Computed values

Calculations on AlPoBr in P2<sub>1</sub>/c with r²SCAN+rVV10 yield a rms displacement along one axis at 0 K (Al) of 0.057 Å, a rms displacement along one axis at 0 K (Po) of 0.039 Å and a rms displacement along one axis at 0 K (Br) of 0.058 Å.

With r²SCAN+rVV10, we obtain for ordered ZnTe<sub>0.8</sub>S<sub>0.2</sub> in Imm2 (at 300 K) a frequency below which heat is carried in 100 nm grains (50%) of 46 cm-1 and a frequency below which heat is carried in 100 nm grains (90%) of 93 cm-1.

With r2SCAN, we obtain for Cu<sub>3</sub>RhF<sub>8</sub> in C222 (remark: has imaginary modes; may be too low, without LO-TO splitting) a highest phonon frequency of 551 cm-1.

Calculations on Ba2ZnTeO6 in Fm-3m (at 300 K) with r2SCAN yield a lattice thermal conductivity of 4.4 W/(m K), an isotopically pure lattice thermal conductivity of 4.5 W/(m K), a lattice thermal conductivity in 100 nm grains of 3.5 W/(m K), a lattice thermal diffusivity of 1.8 mm²/s, an isochoric heat capacity of 2.51 MJ/(m³ K) and a heat capacity weighted anharmonic linewidth percent of frequency of 2.2.

Calculations on C<sub>11</sub>H<sub>9</sub>CuIN<sub>3</sub>O in P-1 with r²SCAN+SOC (remark: The undoped crystal's own electrons and holes change the coefficient by 10 μV/K or more up to 10¹⁹ per cm³ at 900 K, and the second set's often at heavier doping and lower temperature too. Those values, of which some even have their sign reversed, hang on the gap, and on giving electrons and holes the same relaxation time. r2SCAN usually makes a gap too narrow. HSE06 gives these bands a gap of 2.62 eV; The holes are so heavy that they may hop rather than move in bands, which the calculation assumes) yield a undoped Seebeck coefficient with scattering by density of states (900 K) of -772 μV/K.

With r²SCAN+SOC, we obtain for LaMgCuP<sub>2</sub> in P3m1 (remark: The undoped crystal's own electrons and holes change the coefficient by 10 μV/K or more up to 10¹⁸ per cm³ at 600 K and up to 10¹⁹ at 900 K, and the second set's often at heavier doping and lower temperature too. Those values hang on the gap, and on giving electrons and holes the same relaxation time. r2SCAN usually makes a gap too narrow. HSE06 gives these bands a gap of 1.03 eV) a undoped conductivity over relaxation time (600 K) of 0.0097 ×10¹⁸ per Ω m s and a undoped conductivity over relaxation time (900 K) of 0.18 ×10¹⁸ per Ω m s.

Calculations on mobile electrons in AsSeS in P2<sub>1</sub> with r²SCAN+SOC (remark: The undoped crystal's own electrons and holes change the coefficient by 10 μV/K or more up to 10¹⁸ per cm³ at 900 K, and the second set's often at heavier doping and lower temperature too. Those values hang on the gap, and on giving electrons and holes the same relaxation time. r2SCAN usually makes a gap too narrow. HSE06 gives these bands a gap of 1.90 eV) yield a highest power factor over relaxation time (300 K) of 12 ×10¹⁰ W/(m K² s), a highest power factor over relaxation time (600 K) of 23 ×10¹⁰ W/(m K² s) and a highest power factor over relaxation time (900 K) of 29 ×10¹⁰ W/(m K² s).

With r²SCAN+rVV10 and r²SCAN, we obtain for Cu<sub>2</sub>BeSiTe<sub>4</sub> in I-42m a strongest infrared line of 319 cm-1, a strongest infrared line's intensity of 795 km/mol, a total infrared intensity of 1670 km/mol and a highest polar longitudinal frequency of 475 cm-1.